First-principles data

- AcRuO$_{3}$ [Pm$\bar{3}$m, #221]: constrained RPA (on r²SCAN's bands without spin) constrained-RPA Hund's rule coupling in the frontier d manifold 0.30 eV, interionic electron-transfer cost normalised to the hopping-induced spread of the orbitals 0.70, correlation strength U/W of the frontier d bands from constrained RPA 0.89, constrained-RPA on-site interaction U for the frontier d manifold 2.9 eV
- K$_{2}$NbSe$_{3}$ [P6$_{3}$/mcm, #193]: constrained RPA (on r²SCAN's bands without spin) constrained-RPA Hund's rule coupling in the frontier d manifold 0.23 eV, interionic electron-transfer cost normalised to the hopping-induced spread of the orbitals 1.12, correlation strength U/W of the frontier d bands from constrained RPA 1.56, constrained-RPA on-site interaction U for the frontier d manifold 1.9 eV
- lithiated spinel LiTiO$_{2}$: constrained RPA (on r²SCAN's bands without spin) constrained-RPA Hund's rule coupling in the frontier d manifold 0.44 eV, interionic electron-transfer cost normalised to the hopping-induced spread of the orbitals 1.32, correlation strength U/W of the frontier d bands from constrained RPA 1.68, constrained-RPA on-site interaction U for the frontier d manifold 4.8 eV